First-principles data

| Crystal | Symmetry | System | Functional | Result | measured |
|---|---|---|---|---|---|
| PbSr2 | Fm-3m | - | r2SCAN | density 4.85 g/cm³; energy above competing phases 22 meV/atom; cohesive energy 2.83 eV/atom | - |
| LiVF3 | P-31c | - | r²SCAN+rVV10 | density 3.64 g/cm³; energy above competing phases 40 meV/atom; cohesive energy 4.92 eV/atom | - |
| RuNaCl6 | R-3m | - | r²SCAN+rVV10 | density 2.54 g/cm³; energy above competing phases 57 meV/atom; cohesive energy 2.97 eV/atom | - |
| Co2Fe5Ge | Fmmm | - | PBE | density 8.35 g/cm³; energy above competing phases 23 meV/atom; cohesive energy 4.87 eV/atom; states at Fermi level 0.67 per eV per atom | - |
| Mo2Sc3Cs3S10 | C2/m | - | r²SCAN+rVV10 | density 3.81 g/cm³; energy above competing phases 116 meV/atom; cohesive energy 4.77 eV/atom; states at Fermi level 0.20 per eV per atom | - |
| NO2 | Im-3 | - | r²SCAN+D4 | density 1.44 g/cm³; energy above competing phases 34 meV/atom | NO2 (solid, Im-3): density = 1.979 g/cm³ (78 K) |
| PdSrGe2As | I4mm | - | r2SCAN | density 6.58 g/cm³; cohesive energy 3.92 eV/atom; states at Fermi level 0.194 per eV per atom | - |
| BePd2Si | P2_1 | without spin polarization | r2SCAN | density 8.21 g/cm³; cohesive energy 4.71 eV/atom; states at Fermi level 0.21 per eV per atom | - |
| BeCuCs2F6 | Pc | - | r2SCAN | density 3.99 g/cm³; energy above competing phases 38 meV/atom; cohesive energy 4.27 eV/atom | - |
| AlIr2Zr3 | Fd-3m | - | r2SCAN | density 10.37 g/cm³; energy above competing phases 5 meV/atom; cohesive energy 6.72 eV/atom; states at Fermi level 0.58 per eV per atom | - |
| BiAgOS | P4/nmm | - | r2SCAN | density 8.48 g/cm³; cohesive energy 3.45 eV/atom | - |
| MgK2SbI | P6_3/mmc | - | optB86b-vdW | density 3.11 g/cm³; energy above competing phases 79 meV/atom | - |
| KNbF6 | Cmcm | - | PBE | density 1.86 g/cm³; energy above competing phases 17 meV/atom; cohesive energy 5.03 eV/atom | - |
| WNiRbCl6 | Pmma | - | r²SCAN+U+rVV10 | density 3.60 g/cm³; energy above competing phases 74 meV/atom | - |
| Cu2NiMnO4 | P2/m | - | r²SCAN+U | density 5.88 g/cm³; energy above competing phases 2 meV/atom; states at Fermi level 0.04 per eV per atom | - |
| SnRh3 | P4/mmm | - | PBE | density 11.47 g/cm³; cohesive energy 5.35 eV/atom; states at Fermi level 0.80 per eV per atom | - |
| Ta2CaO6 | P2/c | - | r2SCAN | density 7.06 g/cm³; energy above competing phases 35 meV/atom; cohesive energy 7.15 eV/atom | - |
| CsSrVO4 | P3 | - | PBE | density 4.10 g/cm³; energy above competing phases 25 meV/atom; cohesive energy 5.48 eV/atom | - |
| SrCaRu4As4 | Cmmm | - | r2SCAN | density 7.30 g/cm³; energy above competing phases 11 meV/atom; cohesive energy 4.80 eV/atom; states at Fermi level 0.31 per eV per atom | - |
| Li3Ca4Mg5 | P-6m2 | - | r2SCAN | density 1.48 g/cm³; energy above competing phases -1 meV/atom; cohesive energy 1.90 eV/atom; states at Fermi level 0.67 per eV per atom | - |
| PtI3Cl | P-1 | - | r²SCAN+rVV10 | density 6.36 g/cm³; energy above competing phases 37 meV/atom; cohesive energy 2.63 eV/atom | - |
| Ca(O2)2 | C2/m | - | r2SCAN | density 2.69 g/cm³; energy above competing phases 128 meV/atom; cohesive energy 3.87 eV/atom; states at Fermi level 0.05 per eV per atom | - |
| Cd2CoO4 | Fddd | - | r²SCAN+U | density 6.18 g/cm³; energy above competing phases 146 meV/atom | - |
| KCrN2H2 | R-3m | - | r2SCAN | density 3.38 g/cm³; energy above competing phases 330 meV/atom; cohesive energy 3.34 eV/atom | - |